Calculated properties

DFT-HSE06 gives Hf-site In neighboring an O monovacancy in monoclinic HfO₂ in P2₁/c (on the O site with 3 Hf neighbours at a mean 2.08 Å, net spin 1 μB at charge +2 and 0 μB at charge +1) (remark: from an extrapolated curve; such values missed their lab check) a relaxation energy in charge state +2, from the equilibrium geometry of charge state +1 of 1.13 eV and a S (q = +2, from the q = +1 geometry) of 35.
DD-r²SCAN gives Mg on Si's site next to interstitial H in α-quartz SiO2 in P3221 (net spin 0 μB at charge +1 and 1 μB at charge 0, in a metastable form at charge 0) (remark: it has rearranged away from the named sites; a lower electronic state was found; such values missed their lab check) a relaxation energy in charge state +1, from the equilibrium geometry of charge state 0 of 4.11 eV and a relaxation energy in charge state 0, from the equilibrium geometry of charge state +1 of 5.61 eV.